Simulation summary

HISS predicts that an O vacancy with added N near the interface of amorphous Al2O3 on amorphous InGa3Zn2O8 (0.4 Å into the amorphous Al2O3 from interface 2) (remark: one site in one model; shallow levels aren't counted; includes a wider rearrangement of the stack) has a stable charge state at the a-InGa₃Zn₂O₈ VBM of 4 e and a q at E_F = E_CBM of amorphous InGa₃Zn₂O₈ of -1 e.